NaAsNBr (space group #160) was studied in GGA-PBEsol, where its E_form equals -0.2 eV atom⁻¹.
Mn4GaAlC2 (space group #187) was studied in SevenNet-0 (machine-learned potential), where its E_form equals -0.2 eV atom⁻¹.
K2SeBr6 (space group #225) was studied in LDA (remark: doubtful: it includes the strain energy of another functional's geometry), where its E_form equals -1.2 eV atom⁻¹.
HfZrTi2O8 (space group #35) was studied in GGA-PBE, where its E_form equals -3.2 eV atom⁻¹.
Within GGA-PBE, PtNiSi4 (space group R-3m) (remark: doubtful: it includes the strain energy of another functional's geometry) is found to have an E_form of -0.4 eV atom⁻¹.
Within PET-OMat-S (machine-learned potential), FeNiSi4 (space group R-3m) is found to have an E_form of -0.4 eV atom⁻¹.
La2LuTaO7 (space group #65) was studied in MACE-MPA-0 (machine-learned potential), where its E_form equals -3.5 eV atom⁻¹.
Within WC, TiSiO4 (space group #26) (remark: doubtful: it includes the strain energy of another functional's geometry) is found to have an E_form of -2.9 eV atom⁻¹.
Within PET-MAD-S 1.6+D3(BJ) (machine-learned potential), YSc3Al4N8 (space group #166) is found to have an E_form of -1.8 eV atom⁻¹.
Within r2SCAN+rVV10, TeCrO6 (space group #38) is found to have an E_form of -1.2 eV atom⁻¹.
ordered Sc0.5In0.5N (space group #166) was studied in revPBE (remark: doubtful: it includes the strain energy of another functional's geometry), where its E_form equals -0.6 eV atom⁻¹.
Hg5Se2Te3 (space group I-4m2) was studied in GGA-PBE (remark: doubtful: it includes the strain energy of another functional's geometry), where its E_form equals -0.2 eV atom⁻¹.
Within r²SCAN, GaAlO3 (space group #148) (remark: doubtful: it includes the strain energy of another functional's geometry) is found to have an E_form of -2.7 eV atom⁻¹.
HfPtS4 (space group P2/m) was studied in LDA, where its E_form equals -1.1 eV atom⁻¹.
MnNi3 (space group #187) was studied in SevenNet-0 (machine-learned potential), where its E_form equals 0.1 eV atom⁻¹.
Within PET-OMat-S (machine-learned potential), In4Al4As3Sb5 (space group #25) is found to have an E_form of -0.2 eV atom⁻¹.
Within PBE+D3, CuSn4As3 (space group #187) (remark: doubtful: it includes the strain energy of another functional's geometry) is found to have an E_form of 0.2 eV atom⁻¹.
Cd5MgS3Se3 (space group #156) was studied in GGA-PBEsol, where its E_form equals -0.7 eV atom⁻¹.
Ta2VC3 (space group #71) was studied in GGA-PBE, where its E_form equals -0.6 eV atom⁻¹.
full-Heusler FeNi2Si was studied in LAK (remark: doubtful: it includes the strain energy of another functional's geometry), where its E_form equals -0.2 eV atom⁻¹.
Hf2TaNbC4 (space group Imma) (Imma order with 62% unlike pairs) was studied in WC (remark: doubtful: it includes the strain energy of another functional's geometry), where its E_form equals -0.9 eV atom⁻¹.
Within PET-OMAD-S (machine-learned potential), ZrTi5N6 (space group C2/m) is found to have an E_form of -1.9 eV atom⁻¹.
Within PBE+D3(BJ), TiPtS2Se2 (space group #6) is found to have an E_form of -0.8 eV atom⁻¹.
Within r²SCAN, NbW2ReSe8 (space group P3m1) (remark: doubtful: it includes the strain energy of another functional's geometry) is found to have an E_form of -0.6 eV atom⁻¹.